rev-vdW-DF2 gives HI/NiSi(111) with mixed Ni/Si termination (remark: some starts fell apart, so it may be short-lived) an intra-adsorbate I–H bond length of 1.65 Å.
rev-vdW-DF2 gives HI adsorbed on the O-precovered (10.7 nm⁻²), Al/Ni-terminated NiAl(110) surface (lateral cell area: 0.94 nm²) (remark: the surface itself rearranges; an adsorbed state may be short-lived) an intra-adsorbate I–H bond length of 1.64 Å.